{"compound": "Cu", "space_group": "Fm-3m", "system": "Ti-Cl pair (Ti on Cu's site and Cl on Cu's site), 108-site supercell", "method": "RPBE on rescaled r²SCAN geometries", "remark": "not checked against measurements; only an order of magnitude, with no vibrational entropy", "log₁₀ K_eq for the pairing reaction X + Y ⇌ XY at 100 °C (dilute limit, concentrations normalized per host atom)": 4.4, "log₁₀ K_eq for the pairing reaction X + Y ⇌ XY at 400 °C (dilute limit, concentrations normalized per host atom)": 3.0}